{"formula": "W in bcc Mo at the Σ = 3 symmetric tilt boundary, GB plane (111), rotation axis [1-10]", "case": "1 solute atom per 0.69 nm²", "xc": "DFT (r2SCAN)", "remark": "not checked against measurements", "free-surface segregation energy from a substitutional site in bulk Mo (negative if bound) (solute at its most stable site on either fracture surface) [eV]": 0.03}